Computed values

Task: estimate the r2SCAN result for Sr$_2$Rh$_3$CuGa$_4$ in P-4m2, no. 115.
Answer: atomic volume 18.9 Å3/atom

Q: What does r2SCAN+rVV10 give for Fr$_2$AgBi in Cmcm, no. 63?
A: The atomic volume is 44.4 Å3/atom.

Q: What does r2SCAN give for ZrNiRhSi$_2$ in I-4m2, no. 119?
A: The atomic volume is 14.4 Å3/atom.

Q: What does r2SCAN+U give for CuCoF4 in I4/mcm?
A: The atomic volume is 10.6 Å3/atom.